First-principles data

Task: estimate the r2SCAN+rVV10 with HSE06 band edges result for monolayer GaSe on Cu(111) (remark: this method failed a lab check: a barrier's change between two contacts, against spectra).
Answer: electron Schottky barrier 0.687 eV and hole Schottky barrier 2.30 eV

Q: What does r2SCAN+rVV10 with HSE06 band edges give for P-62m TaN(10-11) on Cmcm Ca3VN3(100), fit 2 (remark: this method failed a lab check: a barrier's change between two metals on one substrate)?
A: The electron Schottky barrier is 1.29 eV and the hole Schottky barrier is 0.615 eV.

Q: What does r2SCAN+rVV10 with HSE06 band edges give for a NbP(001) (I4_1md)/InGaN2(010) (Pmc2_1) [wurtzite (10-10)] Schottky contact (remark: this method failed a lab check: a barrier's change between two metals on one substrate)?
A: The electron Schottky barrier is -0.103 eV and the hole Schottky barrier is 1.70 eV.

Task: estimate the r2SCAN with HSE06 band edges result for Cu on a SiGe(110) substrate.
Answer: electron Schottky barrier 0.664 eV and hole Schottky barrier 0.370 eV

Task: estimate the r2SCAN+rVV10 with HSE06 band edges result for a WSi2(001) (I4/mmm)/Lu2O3(100) (Ia-3) Schottky contact (remark: this method failed a lab check: a barrier's change between two metals on one substrate).
Answer: electron Schottky barrier 2.12 eV and hole Schottky barrier 3.60 eV

Task: estimate the r2SCAN+rVV10 with HSE06 band edges result for a NiS(10-11) (R3m)/AlTaO4(010) (Pbcn) Schottky contact (remark: this method failed a lab check: a barrier's change between two metals on one substrate).
Answer: electron Schottky barrier 2.40 eV and hole Schottky barrier 2.59 eV

Task: estimate the r2SCAN with HSE06 band edges result for Rh2Si on an InP(110) substrate (remark: this method failed a lab check: a barrier's change between two contacts on one III–V crystal; this method failed a lab check: a barrier's change between two nitrides or other such compounds on Si or Ge).
Answer: electron Schottky barrier 0.163 eV and hole Schottky barrier 1.17 eV

Task: estimate the r2SCAN+rVV10 with HSE06 band edges result for Ta(110) on a matlockite-structured LaOBr(001) substrate.
Answer: electron Schottky barrier 1.24 eV